{"compound": "BaCu4P2(110) slab", "space_group": "C2/m, #12", "system": "7.6 Å slab", "method": "PET-OMat-S (machine-learned potential)", "surface energy σ [J/m²]": 0.77}
{"compound": "BaCuZn2(11-20) slab", "space_group": "R3m, #160", "system": "6.5 Å slab", "method": "DFT-PBEsol", "surface energy σ [J/m²]": 0.78}
{"compound": "Ru3Ni(11-20) slab", "space_group": "P-6m2, #187", "system": "5.3 Å slab", "method": "DFT-r2SCAN", "remark": "doubtful", "surface energy σ [J/m²]": 3.15}
{"compound": "MgCd2S2Te(11-20) slab", "space_group": "P3m1, #156", "system": "8.5 Å slab", "method": "PET-MAD-S 1.6 (machine-learned potential)", "surface energy σ [J/m²]": 0.35}
{"compound": "YNi4GaAl2", "space_group": "R-3m", "system": "(11-20) surface, 4.0 Å film", "method": "DFT-PBEsol", "surface energy σ [J/m²]": 1.76}
{"compound": "Ca3Ir2Zn3(001) slab", "space_group": "Cmcm, #63", "system": "14.8 Å slab", "method": "DFT-r2SCAN", "surface energy σ [J/m²]": 0.87}
{"compound": "RaCd2Sb2", "space_group": "P-3m1", "system": "(11-20) surface, 12.0 Å film", "method": "DFT-HSE06", "surface energy σ [J/m²]": 0.42}
{"compound": "In4HgTe3(110) slab", "space_group": "P2/c, #13", "system": "11.1 Å slab", "method": "HISS", "remark": "doubtful: it includes the strain energy of another functional's geometry", "surface energy σ [J/m²]": 0.25}
{"compound": "Mg3Ru", "space_group": "I4/mmm", "system": "(100) surface, 8.2 Å film", "method": "HISS", "remark": "doubtful: it includes the strain energy of another functional's geometry", "surface energy σ [J/m²]": 1.00}
{"compound": "RhPd4Ni4", "space_group": "I4/mmm", "system": "(100) surface, 7.9 Å film", "method": "DFT-r2SCAN", "surface energy σ [J/m²]": 1.89}
{"compound": "MgAu2Bi(110) slab", "space_group": "P4/mmm, #123", "system": "4.8 Å slab", "method": "PBEsol+D3", "remark": "doubtful: it includes the strain energy of another functional's geometry", "surface energy σ [J/m²]": 1.29}
{"compound": "ordered Mg0.5Zn0.5S(001) slab", "space_group": "Pnma, #62", "system": "6.9 Å slab", "method": "DFT-PBEsol", "surface energy σ [J/m²]": 0.37}
{"compound": "SrRuNiSi2(100) slab", "space_group": "I-4m2, #119", "system": "6.0 Å slab", "method": "DFT-r2SCAN", "surface energy σ [J/m²]": 1.56}
{"compound": "Y3Cu4Zn2(110) slab", "space_group": "C2/m, #12", "system": "3.9 Å slab", "method": "HISS", "remark": "doubtful: it includes the strain energy of another functional's geometry", "surface energy σ [J/m²]": 1.34}
{"compound": "Mg3Y3RhPd2(10-10) slab", "space_group": "P-62m, #189", "system": "6.3 Å slab", "method": "optPBE-vdW", "remark": "doubtful: it includes the strain energy of another functional's geometry", "surface energy σ [J/m²]": 1.19}
{"compound": "CrRu2(10-10) slab", "space_group": "P63/mmc, #194", "system": "14.2 Å slab", "method": "DFT (LDA)", "remark": "doubtful: it includes the strain energy of another functional's geometry", "surface energy σ [J/m²]": 3.52}
{"compound": "CrNi5Zn4(110) slab", "space_group": "P4/mmm, #123", "system": "5.5 Å slab", "method": "r2SCAN+rVV10", "remark": "doubtful: it includes the strain energy of another functional's geometry", "surface energy σ [J/m²]": 2.11}
{"compound": "TiO2(001) slab", "space_group": "Pnma, #62", "system": "13.6 Å slab", "experiment": "TiO2 (rutile, P42/mnm): mean surface energy 2.2 J/m² (calorimetry)", "method": "DFT-PBEsol", "surface energy σ [J/m²]": 0.79}
{"compound": "Pt3Cu4(100) slab", "space_group": "C2/m, #12", "system": "10.4 Å slab", "method": "SCAN+rVV10", "remark": "doubtful: it includes the strain energy of another functional's geometry", "surface energy σ [J/m²]": 2.11}
{"compound": "PtAu3(110) slab", "space_group": "Pmmm, #47", "system": "4.6 Å slab", "method": "TM", "remark": "doubtful: it includes the strain energy of another functional's geometry", "surface energy σ [J/m²]": 1.47}
{"compound": "MoPAs(110) slab", "space_group": "C2/m, #12", "system": "8.9 Å slab", "method": "DFT-HSE06", "remark": "doubtful: it includes the strain energy of another functional's geometry", "surface energy σ [J/m²]": 1.47}
{"compound": "SrCa2Zn2Si2(11-20) slab", "space_group": "R-3m, #166", "system": "4.2 Å slab", "method": "MACE-MPA-0 (machine-learned potential)", "surface energy σ [J/m²]": 0.77}
{"compound": "Ba2HgPSb(010) slab", "space_group": "P21/m, #11", "system": "11.7 Å slab", "method": "DFT-r2SCAN", "surface energy σ [J/m²]": 0.66}
{"compound": "MgY2CoO6(11-20) slab", "space_group": "R-3, #148", "system": "8.1 Å slab", "method": "r2SCAN+rVV10", "remark": "doubtful: it includes the strain energy of another functional's geometry", "surface energy σ [J/m²]": 1.42}
{"compound": "orthorhombic LiInS2(100) slab", "system": "13.8 Å slab", "method": "PET-OMat-S (machine-learned potential)", "surface energy σ [J/m²]": 0.47}
{"compound": "SrIrZn2(10-10) slab", "space_group": "P63/mmc, #194", "system": "7.4 Å slab", "method": "DFT-HSE06", "remark": "doubtful: it includes the strain energy of another functional's geometry", "surface energy σ [J/m²]": 0.94}
{"compound": "Ba2MgAu(110) slab", "space_group": "P4/mmm, #123", "system": "11.4 Å slab", "method": "DFT-r2SCAN", "surface energy σ [J/m²]": 0.42}
{"compound": "Cu2CdSiSSe3(010) slab", "space_group": "Cm, #8", "system": "11.9 Å slab", "method": "PET-OMAD-S (machine-learned potential)", "surface energy σ [J/m²]": 0.54}
{"compound": "IrCo4Ni3(11-20) slab", "space_group": "P3m1, #156", "system": "6.3 Å slab", "method": "MACE-MPA-0 (machine-learned potential)", "surface energy σ [J/m²]": 2.45}
{"compound": "Ca2GeS4", "space_group": "Fddd", "system": "(010) surface, 12.1 Å film", "method": "MACE-MPA-0 (machine-learned potential)", "surface energy σ [J/m²]": 0.56}
{"compound": "HgSnS", "space_group": "P3m1", "system": "(11-20) surface, 9.9 Å film", "method": "LAK", "remark": "doubtful: it includes the strain energy of another functional's geometry", "surface energy σ [J/m²]": 0.03}
{"compound": "HfZr2N(11-20) slab", "space_group": "R-3m, #166", "system": "8.0 Å slab", "method": "DFT-PBEsol", "surface energy σ [J/m²]": 2.12}